When the initial uptake of tricarbonyl(trimethylenemethane)ruthenium after the inhibitor pentanenitrile (100 Pa; a layer with a one-molecule gap in each cell wherever it stays) on bare Ru(0001) versus amorphous SiO2 with 4.1 OH per nm² (precursor at 10 Pa) is calculated with transition-state theory on rev-vdW-DF2//r2SCAN+rVV10 (no better than guessing on published processes) (remark: this method missed its lab check on sticking probabilities; first steps on ideal surfaces, not a film's selectivity; one patch of a glass that a learned potential made; the limits are for a further step that takes 1 s or no time; the reference surface relaxed to a lower form; the slab has a lower form; this approach missed its lab check on selectivity; uptake on Ru(0001) may be too high), the lower bound on the uptake rate on Ru(0001) relative to that on SiO2 at 250 °C, as log10 is 7.9, the lower bound on the uptake rate on Ru(0001) relative to that on SiO2 at 350 °C, as log10 is 7.5, the upper limit of log10 of the uptake rate on Ru(0001) over that on SiO2 at 250 °C is 10.3 and the upper limit of log10 of the uptake rate on Ru(0001) over that on SiO2 at 350 °C is 11.6.